DFT results

We ran r²SCAN on the (101) surface of Ru2NiAl3 [P4/mmm] (8.4 Å film) and found that its work function is 3.96 eV.
When Ni substituting for Ir (Ni_Ir) (site 5 of 5) in Co9Ir5 [P3m1] (20% Ni) is calculated with PBEsol, the density of states within about 0.4 eV of the Fermi level is 1.195 states/eV per atom, the spin polarisation near the Fermi level is -16.66 %, the net spin moment of the cell is 15.71 μB and the largest spin moment on one atom is 1.738 μB.
When Sc2MgGe2 [P4/mbm] is calculated with r²SCAN, the lattice constant a is 6.968 Å, the lattice constant c is 3.974 Å, the density is 4.467 g/cm³, the mean distance to the nearest neighbour is 2.652 Å and the shortest distance between two atoms is 2.471 Å.
When CoNbTaSi2 [Imm2] is calculated with PBEsol (remark: doubtful: it relaxed to a cell whose proportions differ from the given one's by over 8%), the density of states within about 0.4 eV of the Fermi level is 0.592 states/eV per atom, the shear modulus (Hill average) is 139.5 GPa, the Young's modulus (Hill average) is 348.1 GPa, the energy of mixing from Nb2CoSi2 and Ta2CoSi2 in the Immm structure is -1.598 meV/atom, the Poisson's ratio (Hill average) is 0.248 and the longitudinal speed of sound in a polycrystal is 6.665 km/s.
When the (11-20) surface of Hf2CSb [P63/mmc] (6.8 Å film) is calculated with BEEF-vdW, the work function is 4.09 eV.
When CuRuCaSi2 [I-4m2] is calculated with N12, the calculated band gap is 0.00 eV.
We ran PBEsol on a (010) surface slab of AlNiPt2Co2 (about 7 Å thick (on the ordered crystal's own axes), with Cu for the outermost Al) and found that its density of states within about 0.2 eV of the Fermi level is 1.157 states/eV per atom, its spin polarisation near the Fermi level is -62.97 % and its largest spin moment on one atom is 1.867 μB.
We ran HSE06 on a neutral Si vacancy defect (Vac_Si) (next to 5 Ni, 2 Ru and 6 Si) in Ni3RuSi4 [R3] (32-atom cell) and found that its density of states within about 0.4 eV of the Fermi level is 0.214 states/eV per atom.
We ran r²SCAN on neutral Sc on the Sr site (Sc_Sr) in TiScSr2O6 [C2/m] (30-atom cell, from the pure elements) and found that its defect formation energy is -2.49 eV.
When AlCsH2 (100) [Cmcm] (11.9 Å film) is calculated with vdW-DF3-opt2, the electron affinity is 2.38 eV.
We ran r²SCAN on the (100) surface of CoNiCu [P4/nmm] (4.9 Å film) and found that its work function is 4.41 eV.
We ran PBEsol on Ru2CaO6 [P-31m] and found that its energy of formation is -1.50 eV per atom.